Ba3Cu2O6 (barium copper oxide) in I4/mmm by optPBE-vdW => DOS near E_F (about ±0.4 eV) 0.711 states/eV per atom
Co3AgCu2 in P3m1, (11-20) surface, 7.7 Å film by HSE => computed bandgap 0.00 eV
CrCoB (chromium cobalt boride) in Fmmm, (1 1 0) facet, 3.5 Å thin film by r²SCAN (remark: doubtful) => DOS near E_F (about ±0.2 eV) 0.565 states/eV per atom, near-E_F spin polarization -12.16 %
RaCa2Sb2 in P-3m1 by r²SCAN => electron effective mass m* 0.54 m_0
CoNiAu2Sn8 in I4/mmm by LDA => DOS near E_F (about ±0.4 eV) 0.457 states/eV per atom
intermetallic Fe6Co5Ni in P-3m1 by SevenNet-l3i5 (machine-learned potential) (remark: without LO-TO splitting) => top zone-centre optical mode 320 1/cm
intermetallic LaAuSn in F-43m by r²SCAN => atomic volume 28.2 Å^3/atom
intermetallic Ti6AuGa5 in Immm by PET-MAD-S 1.6 (machine-learned potential) => E_f -0.52 eV per atom
CuSO4 in P21/m, sheet, 1 layer by r2SCAN+D3(BJ) (remark: not the ground state) => largest atomic spin magnetic moment 0.670 μB
intermetallic VCr2 (0 1 0) surface in Cmcm, 18.2 Å thin film by LDA => work function 4.70 eV
intermetallic Ag6Cu (11-20) surface in R-3, 3.7 Å thin film by r²SCAN => mean nearest-neighbour distance 2.727 angstrom, separation of the film's two opposite outermost atomic planes 2.946 angstrom, minimum atomic pair distance r_min 2.718 angstrom
CaCo2SiP in I4mm by LDA => DOS near E_F (about ±0.4 eV) 0.643 states/eV per atom
Zr3Cr8Al in P3m1, neutral Cr vacancy (site 2 of 4), 36-atom cell, from the pure elements by mBEEF (remark: doubtful: it includes the strain energy of another functional's geometry) => E_form 1.68 eV
Sb6S3Se2Te4 in Cm by r2SCAN+D3(BJ) => computed smallest direct gap 0.493 eV
intermetallic La2Pd3IrSn4 in C222 by optB88-vdW => DOS near E_F (about ±0.4 eV) 0.609 states/eV per atom
NbVGe2Sb2 in P4mm, neutral Nb vacancy, 24-site supercell, all Δμ = 0 relative to the elemental phases by MACE-MPA-0 (machine-learned potential) => E_form 1.98 eV
MnFe2PtNi2 in P4mm, (110) surface, 5.6 Å film by N12 (remark: not the ground state; doubtful) => near-E_F spin polarization -48.29 %
intermetallic Ca2PtAu in P4/mmm, Cu dopant on an Au site, sublattice concentration 1/8 by HSE12s => DOS near E_F (about ±0.4 eV) 0.363 states/eV per atom
Sr3CaPd4Cu2Ge6 in Cm by r2SCAN+D3(BJ) => DOS near E_F (about ±0.4 eV) 0.494 states/eV per atom
Cr3Mo3Ge2 (chromium molybdenum germanide) in R32 by SevenNet-l3i5 (machine-learned potential) => E_f -0.15 eV per atom
In7GaGeP7 in P1, distant pair by r²SCAN => lattice constant a 8.230 angstrom, b 8.295 angstrom, unit cell dimension c 13.91 angstrom, shortest Ge···Ge pair distance d_min 7.026 angstrom
Cd2Hg2ZnS5 (cadmium mercury zinc sulfide) in Cm, neutral Cd antisite on the Hg site (site 1 of 2), 50-atom supercell by HSE => computed widest band gap in the vicinity of the Fermi level 1.518 eV, computed electronic gap between occupied and empty levels 1.518 eV
intermetallic HfMoGa6 in P4/mmm by rev-vdW-DF2 => DOS near E_F (about ±0.4 eV) 0.420 states/eV per atom
intermetallic LaCoIn5 in P4/mmm, Zr dopant on a La site, sublattice concentration 1/4 by GGA-PBEsol => DOS near E_F (about ±0.4 eV) 0.466 states/eV per atom